When CsRbAgBi in Ama2 is calculated with DFT-r2SCAN, the G_Hill is 5.17 GPa, the E_VRH is 13.85 GPa, the energy relative to the P21/m phase is 8.34 meV/atom, the Hill-averaged Poisson ratio is 0.339 and the polycrystalline longitudinal elastic wave velocity v_l is 2.013 km/s.